Simulation summary

When Sc6In2CO in Fm-3m, cubic is calculated with r2SCAN, the Vzz at the Sc nucleus is -5.95 ×10²¹ V/m², the ηQ(Sc) is 0.00, the modulus of the scandium nuclear quadrupole coupling e²Qq/h is 31.7 MHz, the highest NQR transition frequency for Sc is 6.79 MHz, the Vzz at the In nucleus is 0.00 ×10²¹ V/m² and the Vzz at the C nucleus is 0.00 ×10²¹ V/m².
We ran r²SCAN+rVV10 on Li2(N2H4)(BH4)2 in P212121 and found that its a-axis hole effective mass is 10 m_e, its hole effective mass along [001] is 16 m_e and its hole effective mass along [010] is 31 m_e.
We ran r2SCAN on Nb4V2Mo3 in P-3m1, trigonal and found that its volume is 16.2 Å3/atom.
We ran HSE06 on SiSe in Cmc21 and found that its theoretical minimum vertical gap between the valence and conduction bands is 1.13 eV and its theoretical fundamental gap including spin–orbit effects is 1.01 eV.